r2SCAN run on Ni2VSn (space group C2/m) finished: logarithmic derivative of the magnetic moment with respect to volume = 1.77, bulk modulus (K) = 164 GPa
r2SCAN run on ZrTi5Zn4 (space group P4/mmm) finished: real relative permittivity (n² − k²) at 633 nm = -1.7, dielectric loss factor ε″ at 633 nm wavelength = 23
r2SCAN run on Ba5Bi2O10 (space group Cc) finished: oxygen 2p occupation number per atom = 5.2, occupied O 2p band centre relative to the VBM = -1.85 eV
r2SCAN run on ScZr2As3 (space group C2/m) finished: position of the reflectivity dip = 620 nm, reflectance R(λ_dip) = 37 %
r2SCAN+rVV10 run on C16H28N2O4 (space group P-1) finished: average Bader volume per C atom = 8.7 Å3, average Bader volume per H atom = 6.3 Å3, average Bader volume per O atom = 15.5 Å3, average Bader volume per N atom = 9.7 Å3
r2SCAN+U+rVV10 run on MnBrCl2 (space group C2/m) finished: mean Mn spin moment together with the spin it induces in its surroundings = 4 μ_B
r2SCAN+rVV10 run on Tl2InSe3 (space group C2/c) finished: selenium 4p occupation number per atom = 4.4, DOS-weighted average of E − EF over occupied Se 4p states = -2.57 eV
r2SCAN run on SrAlO(BO3) (space group Pccn) finished: energy above hull (E_hull) = 1 meV/atom, energy of cohesion = 6.41 eV/atom, D_calc = 3.27 g/cc